Simulation summary

formula, space group, case, functional, result
monoclinic Ga2Al2SiO8, Cm, -0.75% (001) biaxial strain, HSE06@PBE, calculated direct band gap 5.456 eV
tetragonal TaHfN, P4/nmm, -, PET-OMAD-S (machine-learned potential), elastic stiffness c44 54.89 GPa; VRH Poisson's ratio 0.325; longitudinal wave speed c_L in a polycrystal 4.341 km/s; shear sound speed (polycrystalline) 2.210 km/s; elastic Debye temperature θ_D 304.9 K
tetragonal K2SnBr6, -, -2.4% (001) biaxial strain, MACE-MPA-0 (machine-learned potential), mean atomic volume 35.1 Å3/atom
rhombohedral B2CS, R3m, -2.4% (11-20) biaxial strain, GGA-PBEsol, length of lattice vector a 2.844 Å; length of lattice vector c 14.46 Å; mass per unit volume 3.182 g/cm3; average nearest-neighbor distance ⟨d_NN⟩ 1.661 Å; shortest C–neighbor distance in the first coordination shell 1.559 Å; largest C–ligand distance in the first coordination shell 1.700 Å
orthorhombic Hf3SiO8, Immm, -, SevenNet-0 (machine-learned potential), mean atomic volume 11.5 Å3/atom
cubic ScPtCu4, F-43m, -, PET-OMat-S (machine-learned potential), lowest optical phonon frequency at Γ (imaginary shown as negative) 89.54 cm^-1
hexagonal MnMoP2, P-6m2, under 3 GPa pressure, GGA-PBEsol, length of lattice vector a 3.182 Å; length of lattice vector c 11.75 Å; mass per unit volume 6.858 g/cm3; average nearest-neighbor distance ⟨d_NN⟩ 2.316 Å; average P-site bond length (6 nearest neighbors) 2.354 Å
rhombohedral BaSnO2, R3m, -, GGA-PBEsol, m_e* 1.14 m0
tetragonal Gd2S2Te, I4/mmm, under 2 GPa pressure, GGA-PBEsol, mean atomic volume 25.2 Å3/atom
trigonal Al2NP, P3m1, -, GGA-PBE, mass per unit volume 2.691 g/cm3; average nearest-neighbor distance ⟨d_NN⟩ 2.049 Å; length of lattice vector a 3.498 Å; length of lattice vector c 17.28 Å; mean distance between the Al site and its first-shell neighbors 2.126 Å
NaAgCl2, P-3m1, -, DFT-LDA, m_e* 0.37 m0
cubic OsMnCoSi, F-43m, -, GGA-PBEsol, lowest optical phonon frequency at Γ (imaginary shown as negative) 198.9 cm^-1